First-principles data

| Formula | Case | Functional | Remark | Greatest out-of-plane protrusion of the film's O atoms past its interfacial cation layer [angstrom] |
|---|---|---|---|---|
| short-circuited RuO2(100)/Pca2_1-Hf0.5Zr0.5O2(001)/RuO2(100) heterostructure with each electrode terminated by its O plane | 8 cation planes thick, ordered alloy, rutile RuO2 strained to fit the film, abrupt single-domain model, polarization counted from cubic fluorite, with 1/2 O removed and 1/2 N added for each outermost cation at its top interface, polarized toward the top interface, at the interface that the polarization points toward | r²SCAN+rVV10 | not checked against measurements; an electrode reconstructed; the film became distorted at an interface; the film reconstructed here | 1.08 |